DFT results

CoNiPI [P3m1, trigonal] by r2SCAN (remark: doubtful) => mean density of states in a window of roughly ±0.2 eV centred on EF 0.565 states/eV per atom
Zr5NbN6 [P-3m1, trigonal], in the Ti5NbN6 lattice by TPSS => mean density of states in a window of roughly ±0.4 eV centred on EF 0.281 states/eV per atom
Li2TaNbO6 [R3], at 7.5 GPa by HSE06@PBE => computed minimum direct band gap 5.982 eV
TiTaNb2N4 [P4/mmm, tetragonal] by PET-OMat-S (machine-learned potential) => ΔHf -1.12 eV/atom
ordered Hf0.5Zr0.5GeO4 [Pmmm, orthorhombic] by r2SCAN+rVV10 => atomic volume 11.1 Å³/atom
ordered In0.125Al0.875P [R3m, rhombohedral] by PET-MAD-S 1.6 (machine-learned potential) => bulk modulus 78 GPa
ordered WSe0.5Te1.5 [P3m1, trigonal] by rev-vdW-DF2 => mh* (harmonic average over directions) 1.318 m₀
α-ditantalum carbide [P-3m1, trigonal], -2.4% (0001) biaxial strain by PET-MAD-S 1.6 (machine-learned potential) => min. optical phonon freq. at Γ (imag. as negative) 117.5 1/cm
δ2-molybdenum mononitride, under uniaxial strain of +0.75% in the [0001] direction by PBE (remark: doubtful) => strain energy 1.013 meV atom⁻¹
yttrium(III) oxide [P-42_1c, tetragonal], +0.8% (110) biaxial strain by PBEsol => strain energy 0.692 meV atom⁻¹, ⟨σ∥⟩ (tension positive) 0.968 GPa
RbV4O8 [Cm, monoclinic] by PBE+U => net spin moment 0.39 μB per atom
Ti2MoVSi4 [Pmm2, orthorhombic], -1.5% (010) biaxial strain by PBE => mean density of states in a window of roughly ±0.2 eV centred on EF 0.566 states/eV per atom, strain energy 4.966 meV atom⁻¹, ⟨σ∥⟩ (tension positive) -3.796 GPa